According to HSE06, Ag₂CuIn (P4/mmm, #123) has a wavenumber of the lowest-lying optical phonon at the Brillouin zone centre (negative if imaginary) of 83.20 cm-1.
At the LDA level, Hf₂Ge₂SeS (P4mm, #99) shows a wavenumber of the lowest-lying optical phonon at the Brillouin zone centre (negative if imaginary) of 91.52 cm-1.
According to PET-OMat-S+D3(BJ) (machine-learned potential), KBaSb (F4̄3m, #216) has a wavenumber of the lowest-lying optical phonon at the Brillouin zone centre (negative if imaginary) of 93.44 cm-1, a κ_l,avg (300 K) of 2.857 W/(m·K) and a Tr(κ_L)/3 at room temperature with zero isotopic mass variance of 2.867 W/(m·K).
At the MACE-MPA-0 (machine-learned potential) level, Co₄HfNbSi₄ (Cmmm, #65) (+1.6% [100] uniaxial strain) shows a wavenumber of the lowest-lying optical phonon at the Brillouin zone centre (negative if imaginary) of 73.07 cm-1.
At the HSE06 level, ScZnNiIn (F-43m) shows a wavenumber of the lowest-lying optical phonon at the Brillouin zone centre (negative if imaginary) of 102.0 cm-1.
At the HSE06+D3(BJ) level, ordered AuBr₀.₅I₀.₅ (P4̄2₁m, #113) (remark: doubtful: it relaxed to a cell whose proportions differ from the given one's by over 8%) shows a wavenumber of the lowest-lying optical phonon at the Brillouin zone centre (negative if imaginary) of 23.81 cm-1.
At the PBEsol level, Au₃Pd₂ (I4/mmm, #139) shows a wavenumber of the lowest-lying optical phonon at the Brillouin zone centre (negative if imaginary) of 61.60 cm-1.
According to BEEF-vdW, AlSc2In (P4/mmm) (remark: doubtful: differences from other cells or methods may come from unequal k-meshes, smearings or other settings) has a wavenumber of the lowest-lying optical phonon at the Brillouin zone centre (negative if imaginary) of 130.2 cm-1.
According to Stillinger-Weber (force field), Cd4ZnSTe4 (R3m) has a wavenumber of the lowest-lying optical phonon at the Brillouin zone centre (negative if imaginary) of 31.39 cm-1.
At the SevenNet-0 (machine-learned potential) level, Be₂Zn₂TeS₃ (Cm, #8) shows a wavenumber of the lowest-lying optical phonon at the Brillouin zone centre (negative if imaginary) of 64.83 cm-1.
At the PBEsol level, TiWNi₂Zn₂ (P3̄m1, #164) shows a wavenumber of the lowest-lying optical phonon at the Brillouin zone centre (negative if imaginary) of 93.80 cm-1, a phonon-limited in-plane resistivity ρ_ab at room temperature of 37.21 μΩ-cm, a phonon-limited electrical resistivity ρ_c at room temperature of 17.43 μΩ-cm, a λ of 0.297 and a conduction-electron mean free path at room temperature of 5.942 nm.
According to r²SCAN+D4, BaBeSbH (P3m1) has a wavenumber of the lowest-lying optical phonon at the Brillouin zone centre (negative if imaginary) of 108.9 cm-1, an ε_∞ (isotropic average) of 8.966, a direction-averaged n(0) of 2.994 and a refractive index difference n_e − n_o of -0.297.
At the r2SCAN level, Pb₃Si₅ (R3m, #160) shows a wavenumber of the lowest-lying optical phonon at the Brillouin zone centre (negative if imaginary) of 34.00 cm-1.
At the PBEsol+D3 level, CaSrSeTe (R3m, #160) shows a wavenumber of the lowest-lying optical phonon at the Brillouin zone centre (negative if imaginary) of 102.9 cm-1.
According to PBEsol, SrCuAgGeS₃Se (P1, #1) has a wavenumber of the lowest-lying optical phonon at the Brillouin zone centre (negative if imaginary) of 35.66 cm-1.
At the r2SCAN level, SrAlInSnO₆ (R3, #146) (ε_biax = +2% in the (112̄0) plane) shows a wavenumber of the lowest-lying optical phonon at the Brillouin zone centre (negative if imaginary) of 93.62 cm-1, an ε_∞ (isotropic average) of 3.191 and a direction-averaged n(0) of 1.786.
According to PBEsol, CdCo₂P₂ (I4/mmm, #139) ((100) in-plane biaxial strain of +1.5%, no out-of-plane cell relaxation) has a wavenumber of the lowest-lying optical phonon at the Brillouin zone centre (negative if imaginary) of 106.4 cm-1.
At the PBEsol level, Rb₂NaAsBr₂Cl₄ (I4/mmm, #139) shows a wavenumber of the lowest-lying optical phonon at the Brillouin zone centre (negative if imaginary) of -49.34 cm-1, an ε_∞ (isotropic average) of 3.448, a direction-averaged n(0) of 1.857 and a refractive index difference n_e − n_o of 0.091.
According to optPBE-vdW, ScLaYAg (P4mm) has a wavenumber of the lowest-lying optical phonon at the Brillouin zone centre (negative if imaginary) of 77.53 cm-1.
At the r²SCAN+D4 level, BaCaS₂O₈ (R3̄, #148) shows a wavenumber of the lowest-lying optical phonon at the Brillouin zone centre (negative if imaginary) of 91.75 cm-1, an ε_∞ (isotropic average) of 2.639, a direction-averaged n(0) of 1.625 and a refractive index difference n_e − n_o of -0.024.
At the PBEsol level, Ga3AlP2As2 (R3m) (+3% biaxial strain in the (11-20) plane) shows a wavenumber of the lowest-lying optical phonon at the Brillouin zone centre (negative if imaginary) of 54.77 cm-1.
At the r²SCAN+D3(BJ) level, Hf₂TiSe₃Te₃ (P3m1, #156) (+1.5% [112̄0] uniaxial strain) shows a wavenumber of the lowest-lying optical phonon at the Brillouin zone centre (negative if imaginary) of 17.46 cm-1.
According to HSE06, niobium(II) oxide (NbO) (P4/nmm, #129) has a wavenumber of the lowest-lying optical phonon at the Brillouin zone centre (negative if imaginary) of -206.7 cm-1.
At the MEAM (force field) level, L12 MnNi₃ (-2% [001] uniaxial strain) shows a wavenumber of the lowest-lying optical phonon at the Brillouin zone centre (negative if imaginary) of 205.9 cm-1.
According to PBEsol, B2 PdCu (Pm-3m) (-1.5% biaxial strain in the (111) plane, other dimensions held) has a wavenumber of the lowest-lying optical phonon at the Brillouin zone centre (negative if imaginary) of 227.9 cm-1.
According to HSE06, Ca₃Zn₂Ga (P4/mmm, #123) ((100) in-plane biaxial strain of +1%, no out-of-plane cell relaxation) has a wavenumber of the lowest-lying optical phonon at the Brillouin zone centre (negative if imaginary) of 77.89 cm-1.
According to HISS+SOC, wurtzite cadmium(II) sulfide (P6₃mc, #186) has a wavenumber of the lowest-lying optical phonon at the Brillouin zone centre (negative if imaginary) of 47.30 cm-1.
According to PBEsol, HfVCS (P-6m2) has a wavenumber of the lowest-lying optical phonon at the Brillouin zone centre (negative if imaginary) of 92.26 cm-1, a phonon-limited in-plane resistivity ρ_ab at room temperature of 40.93 μΩ-cm, a phonon-limited electrical resistivity ρ_c at room temperature of 77.76 μΩ-cm, a λ of 0.656 and a conduction-electron mean free path at room temperature of 2.841 nm.
According to PBEsol, BaCu₃B₂ (P6/mmm, #191) has a wavenumber of the lowest-lying optical phonon at the Brillouin zone centre (negative if imaginary) of 111.0 cm-1.
At the PBEsol level, LaYHgZn (F4̄3m, #216) shows a wavenumber of the lowest-lying optical phonon at the Brillouin zone centre (negative if imaginary) of 72.77 cm-1.
At the PBEsol level, SrMg₂Y (P4/mmm, #123) shows a wavenumber of the lowest-lying optical phonon at the Brillouin zone centre (negative if imaginary) of 89.26 cm-1, a phonon-limited in-plane resistivity ρ_ab at room temperature of 54.69 μΩ-cm, a phonon-limited electrical resistivity ρ_c at room temperature of 113.0 μΩ-cm, a λ of 0.497 and a conduction-electron mean free path at room temperature of 3.026 nm.
According to PET-MAD-S 1.6+D3(BJ) (machine-learned potential), AsSCl (P6₃mc, #186) has a wavenumber of the lowest-lying optical phonon at the Brillouin zone centre (negative if imaginary) of 28.12 cm-1.